Compound & Space group & Method & Average interband dielectric loss factor ε″ over the 800–2500 nm band \\
\hline
Ti2AuIn & P4/mmm & DFT-r2SCAN & 25 \\
Hf2AsP & P63/mmc & DFT-r2SCAN & 34 \\
ordered ZrGa0.75Al0.25 & Pmm2, orthorhombic & DFT-r2SCAN & 24 \\
La2Rh4GaSn3 & P-4m2, tetragonal & DFT-r2SCAN & 36 \\
Ag8Ga3 & C2/m, monoclinic & DFT-r2SCAN & 36 \\
CaYCo4P4 & P4/mmm, tetragonal & DFT-r2SCAN & 21 \\
YZr2Ga9 & P4/mmm, tetragonal & DFT-r2SCAN & 40 \\
Rh3B & Cmcm & DFT-r2SCAN & 67 \\
Mg3Pd12Cu & P4/mmm, tetragonal & DFT-r2SCAN & 38 \\
ordered ZrCuGe0.5Si0.5As & P-4m2, tetragonal & DFT-r2SCAN & 27 \\
VAuGa & P4/nmm, tetragonal & DFT-r2SCAN & 24 \\
TiMoGe & Pnma, orthorhombic & DFT-r2SCAN & 35 \\
Ti2CuSb3 & P-4m2, tetragonal & DFT-r2SCAN & 26 \\
TiTaAl & Pnma, orthorhombic & DFT-r2SCAN & 39 \\
Ti2RhPdCu2Al2 & P-4m2, tetragonal & DFT-r2SCAN & 27 \\
ZrGe3 & Cmcm, orthorhombic & DFT-r2SCAN & 41 \\
La4Ag5Sb7 & I-42m, tetragonal & r2SCAN+rVV10 & 15 \\
Ag2AuSiTe4 & I-42m & r2SCAN+rVV10 & 7.7 \\
gallium (Ga) & Cmce, orthorhombic & DFT-r2SCAN & 36 \\
ordered Ag3Ga0.5Al0.5 & R-3, rhombohedral & DFT-r2SCAN & 55 \\
CrNi5Pd2 & I4/mmm, tetragonal & DFT-r2SCAN & 66 \\
La2Pt3Al5 & Ibam, orthorhombic & DFT-r2SCAN & 40 \\
Ca2Ir2Sn2B & C2/m & DFT-r2SCAN & 21 \\
Nb5Ir4Ga & P4/mmm & DFT-r2SCAN & 28 \\
Rh3As2 & P-4m2 & DFT-r2SCAN & 26 \\
LiHfAu & P4/nmm & DFT-r2SCAN & 17 \\
LaIn3Te4 & R-3m, rhombohedral & r2SCAN+rVV10 & 16 \\
RhIr & P4/mmm & DFT-r2SCAN & 60 \\
Zr5TaC6 & C2/m, monoclinic & DFT-r2SCAN & 9.0 \\
Zr5GeBi2 & Pbam & DFT-r2SCAN & 34 \\
Rh2PdCu9 & P4/mmm & DFT-r2SCAN & 34 \\
BaMgIn2Ge & Imm2, orthorhombic & DFT-r2SCAN & 27 \\